compound  symmetry  case  method  remark  result
Pb3GeO8  P2  -  SCAN  doubtful: it includes the strain energy of another functional's geometry  formation energy per atom -1.16 eV/atom
RhPt2Al4(0001) surface  R-3m  13.7 Å film  HSE12s  doubtful: it includes the strain energy of another functional's geometry  surface energy σ 1.57 J m-2
Li5NBr2  Immm  neutral N-on-Br antisite, 40-atom cell  r²SCAN  -  calculated widest band gap in the vicinity of the Fermi level 1.556 eV; calculated occupied-unoccupied gap 0.526 eV
YGeS  P4/nmm  -  HSE  -  DOS within ~0.2 eV of EF 0.281 states/eV per atom
WTiO4(100) surface  P2_12_12  9.3 Å film  GGA-PBEsol  doubtful: the gap is so narrow that the bands may be crossed or inverted  calculated direct band gap 0.140 eV
NbCo2Ni  R-3m  -  vdW-DF2  -  total magnetic moment per atom 0.10 Bohr magnetons per atom
Ca6ZnGa  I4/mmm  -  r²SCAN  -  formation energy per atom -0.20 eV/atom
Cu2InAlO4  Pmma  neutral missing O atom (v(O)) (next to 2 Al, 1 Cu and 1 In), 32-atom cell, from the pure elements  GGA-PBEsol  -  energy of formation 3.82 eV